First-principles data

With r²SCAN, we obtain for Y_i in amorphous Cu50Zr50 (largest-void insertion with ionic relaxation, mean of the per-site values) (remark: this method missed its lab check; a learned potential made the glass; some hops end in hardly any well; single hops understate the barrier to diffusion) a smallest single-jump activation barrier of 1.56 eV. Calculations on an O atom (bonded to 2 Si at 1.56 to 1.70 Å with an angle of 166°; 2.4 Å from the defect's centre; 3.8 Å into the amorphous SiO2 from the interface) at an O vacancy (charge +2; 2.6 Å into the amorphous SiO2 from the interface) in a stack of SiO2 on 4H-SiC(1-100) with HSE06 ΔSCF (remark: atoms' shifts narrowly missed their lab check; one small model of the interface) yield an O 1s binding energy shift relative to the average inside the defect-free amorphous SiO2 of 2.35 eV. Calculations on the reaction TaCl5 → TaCl4* + Cl* (dissociative adsorption) on bare Rh(111) facet (in-plane supercell area 0.99 nm²) with rev-vdW-DF2//r2SCAN+rVV10 (remark: r2SCAN+rVV10 missed its lab check on barriers; its electronic state is in doubt; r2SCAN+rVV10's magnetism here may be an artefact) yield a ΔE‡ (from the adsorbed state) of 0.06 eV, a saddle-point energy relative to the separated reactants of -2.85 eV and a reverse barrier height E_b,rev of 0.42 eV. With rev-vdW-DF2, we obtain for the band of the antisymmetric C-H stretch of CH3 bonded to C (4 modes per cell) at the reacting site after the step ZnEt2 → ZnEt* + Et* on Ir(111) with no preadsorbed species (1.0 nm² per periodic cell) (remark: not checked against measurements; the product may have lower forms) an out-of-plane IR intensity per cell of 20 km/mol.